According to r²SCAN, LiSr2PO [P4/mmm] has a direction-averaged hole mass m$_h$ (harmonic mean) of 0.222 m₀.

At the HSE06 level, CsK$_2$Ac$_3$Te$_6$ [C2/m, no. 12] (remark: doubtful) shows a conduction-band effective mass of 0.48 m₀.